First-principles data

[r2SCAN] CrCuAl in P4/nmm, No. 129, (100) facet, 8.8 Å film: density of states within about 0.2 eV of the Fermi level = 0.568 states/eV per atom
[r2SCAN+SOC] Ca2Pt2Sn in Immm, (100) surface, 4.4 Å film: density of states within about 0.2 eV of the Fermi level = 0.765 states/eV per atom
[PBEsol] ScZr2P in Cmcm, No. 63, (010) facet, 10.4 Å film: density of states within about 0.2 eV of the Fermi level = 1.230 states/eV per atom
[r2SCAN] Sr4Mg5La in P4/mmm, (110) surface, 11.5 Å film: density of states within about 0.2 eV of the Fermi level = 1.051 states/eV per atom
[vdW-DF3-opt2] HfIr2Zn in Fm-3m, No. 225, (110) facet, 6.6 Å film (remark: doubtful): density of states within about 0.2 eV of the Fermi level = 0.545 states/eV per atom
[LDA] CaNi3Sb2 in C2/m, No. 12, (100) facet, 14.2 Å film: density of states within about 0.2 eV of the Fermi level = 0.712 states/eV per atom
[r2SCAN] LaNiGa in P63/mmc, (11-20) surface, 8.5 Å film: density of states within about 0.2 eV of the Fermi level = 0.805 states/eV per atom
[HSE06] MgYbGa4 in P-6m2, No. 187: density of states within about 0.2 eV of the Fermi level = 0.165 states/eV per atom
[LDA (VWN)] rock-salt CrN, (001) facet, 4.1 Å film (remark: not the ground state; doubtful): density of states within about 0.2 eV of the Fermi level = 0.902 states/eV per atom, largest spin moment on one atom = 0.000 μB
[r2SCAN+SOC] Sc3Rh4Zn in R-3m, No. 166, (10-10) facet, 6.4 Å film: density of states within about 0.2 eV of the Fermi level = 0.444 states/eV per atom
[vdW-DF-cx] VCo5 in Cmmm, No. 65, (100) facet, 8.7 Å film (remark: doubtful): density of states within about 0.2 eV of the Fermi level = 1.366 states/eV per atom, spin polarisation near the Fermi level = -53.29 %, largest spin moment on one atom = 1.550 μB
[r2SCAN] Co2Pd3Ni4 in C2/m, No. 12, (001) facet, 16.5 Å film: density of states within about 0.2 eV of the Fermi level = 0.964 states/eV per atom, spin polarisation near the Fermi level = -73.82 %, largest spin moment on one atom = 2.239 μB